DFT results

Compound & Space group & System & Functional & Remark & Surface energy [J/m2] \\
\hline
zirconium oxide Zr₃O₂ & R3̄c, no. 167 & (101̄1) face & r²SCAN & - & 1.77 \\
Ag2Mg7Cd4I18Br6 & P312 & (3-1-21) surface & r2SCAN+rVV10 & - & 0.25 \\
CsK8Br & I4/mmm & (102) surface & r2SCAN+rVV10 & perhaps lowered by a distortion & 0.16 \\
(001)-oriented NdBN₂ surface & P2₁, no. 4 & - & r2SCAN+rVV10 & - & 1.57 \\
aluminum telluride Al₃Te₅ & P2₁/c, no. 14 & (301̄) face & r²SCAN & - & 0.30 \\
(110)-oriented marcasite-type RuTe₂ surface & Pnnm, no. 58 & - & r²SCAN & - & 1.15 \\
(101)-oriented CuBTe₂ surface & I4̄2d, no. 122 & - & r²SCAN & - & 0.48 \\
ReBr3 & R-3m & (01-12) surface & r²SCAN & - & 0.02 \\
(101̄2)-oriented V₄CAs₃ surface & P6₃/mmc, no. 194 & - & r²SCAN & - & 1.57 \\
LaAcO2Te & Pmmn & (010) surface & r2SCAN+rVV10 & - & 0.86 \\
LuO(NO₃) & I4̄, no. 82 & (310) face & r²SCAN & perhaps lowered by a distortion & 0.29 \\
Ag2HgGeS4 & I-4 & (110) surface & r2SCAN+rVV10 & - & 0.48 \\